- Nb4W3Mo4(110) surface (space group C2/m), 8.9 Å thick: HSE06 electron work function 4.25 eV
- Ti3Se(010) surface (space group Cmcm), 14.1 Å thick: HSE06 electron work function 3.66 eV
- ScFe4P2(001) surface (space group P4_2/mnm), 5.3 Å thick: HSE06 (remark: doubtful) electron work function 4.16 eV
- Ru2NiAl2(110) surface (space group I4mm), 4.2 Å thick: r2SCAN electron work function 4.75 eV
- YScSb(100) surface (space group P4/nmm), 4.3 Å thick: HSE03 electron work function 3.40 eV
- LaNiGeN(100) surface (space group P4/nmm), 5.7 Å thick: LDA electron work function 3.28 eV
- Mn3Fe(100) surface (space group I4/mmm), 3.5 Å thick: r2SCAN (remark: doubtful: the cells may differ in a second way, such as a distortion that only some of them made, so their differences needn't come from the stated change) electron work function 3.82 eV
- Mg2ZrIr3 (space group Cmmm), (010) surface, 6.7 Å film: LDA electron work function 4.77 eV
- hcp Er(10-10) surface, 6.1 Å thick: PBEsol electron work function 3.09 eV [observed: Er (P63/mmc): work function 3 eV (polycrystal)]
- Sc4Zr5(110) surface (space group I4/mmm), 6.7 Å thick: r2SCAN electron work function 3.28 eV
- Ti3TaSn2(10-10) surface (space group P-3m1), 16.1 Å thick: vdW-DF-C09 electron work function 3.97 eV
- Hf4SiP(101) surface (space group P4/mcc), 8.1 Å thick: HSE06 electron work function 3.35 eV
- CaPtSi (space group P213), (001) surface, 6.3 Å film: HSEsol electron work function 3.87 eV
- Pt3Cu2(10-11) surface (space group R-3m), 9.4 Å thick: r2SCAN electron work function 5.24 eV
- CaLaYAg(110) surface (space group P4mm), 10.2 Å thick: r2SCAN electron work function 2.92 eV
- GaAl3PSb3 (space group R3m), (11-20) surface, 6.4 Å film: PBEsol electron work function 5.03 eV